Simulation summary

Q: What does PET-MAD-S 1.6+D3(BJ) (machine-learned potential) give for Sb4S3Te3 (Cm)?
A: The enthalpy of formation is -0.2 eV per atom.

Task: estimate the PBE result for Nb3W3C5 (Cm) (remark: doubtful: it includes the strain energy of another functional's geometry).
Answer: enthalpy of formation -0.3 eV per atom

Q: What does r2SCAN+rVV10 give for MgZr (R-3m) (remark: doubtful: it includes the strain energy of another functional's geometry)?
A: The enthalpy of formation is 0.1 eV per atom.

Q: What does PBEsol give for InAl2N3 (Cm)?
A: The enthalpy of formation is -0.9 eV per atom.

Q: What does PBE give for TaWMo2 (Fm-3m)?
A: The enthalpy of formation is -0.1 eV per atom.

Task: estimate the SevenNet-l3i5 (machine-learned potential) result for Sn2SiGe3 (Cm).
Answer: enthalpy of formation 0.0 eV per atom

Task: estimate the PBEsol result for CaCu5 (P6/mmm).
Answer: enthalpy of formation -0.1 eV per atom

Q: What does SevenNet-l3i5+D3(BJ) (machine-learned potential) give for GeSiO4 (P21)?
A: The enthalpy of formation is -2.2 eV per atom.

Task: estimate the PBE result for HfZrO4 (P21).
Answer: enthalpy of formation -3.4 eV per atom

Task: estimate the PBEsol result for MoB-type tungsten monoboride.
Answer: enthalpy of formation -0.4 eV per atom
In experiments on it, the formation enthalpy is -66.1 kJ/mol (tetragonal, 298 K).

Q: What does PBEsol give for Ga3Al3As2N4 (Cm)?
A: The enthalpy of formation is -0.7 eV per atom.

Q: What does PBE give for Ga4AlAs5 (I-4) (remark: doubtful: it includes the strain energy of another functional's geometry)?
A: The enthalpy of formation is -0.4 eV per atom.

Task: estimate the LDA result for NaIn (Pm-3m) (remark: doubtful: it includes the strain energy of another functional's geometry).
Answer: enthalpy of formation -0.1 eV per atom

Task: estimate the PBE result for Al3GaPAs3 (Pm).
Answer: enthalpy of formation -0.5 eV per atom

Q: What does r2SCAN give for TiTaC2 (P2/m)?
A: The enthalpy of formation is -1.0 eV per atom.

Task: estimate the PBEsol+D3(BJ) result for Cd2SSe (Pmc21) (remark: doubtful: it includes the strain energy of another functional's geometry).
Answer: enthalpy of formation -0.6 eV per atom

Q: What does rev-vdW-DF2 give for a sheet of GeBi2SeTe3 (R3m) (1 layer)?
A: The enthalpy of formation is 0.0 eV per atom.

Q: What does PBE+D3(BJ) give for TaVMo2O11 (R3m)?
A: The enthalpy of formation is -2.2 eV per atom.

Q: What does PW91 give for Mg3AsP (Cmme)?
A: The enthalpy of formation is -0.5 eV per atom.

Task: estimate the PET-OMat-S+D3(BJ) (machine-learned potential) result for GeSi2N4 (Pm).
Answer: enthalpy of formation -0.9 eV per atom

Q: What does PBE give for α-PbO2-type tin(IV) oxide (remark: doubtful: it includes the strain energy of another functional's geometry)?
A: The enthalpy of formation is -1.5 eV per atom.
Measurements on SnO2 (tetragonal, P42/mnm) find a formation enthalpy of -1.995 eV/atom (298.15 K).

Task: estimate the PBE result for ZrTiSi2 (Pmc21) (remark: doubtful: it includes the strain energy of another functional's geometry).
Answer: enthalpy of formation -0.8 eV per atom

Task: estimate the LDA result for a sheet of TiSn4S10 (C2/m) (1 layer) (remark: doubtful: it includes the strain energy of another functional's geometry).
Answer: enthalpy of formation -0.6 eV per atom

Q: What does PBE give for Pt2GeSi (Pmn21) (remark: doubtful: it includes the strain energy of another functional's geometry)?
A: The enthalpy of formation is -0.5 eV per atom.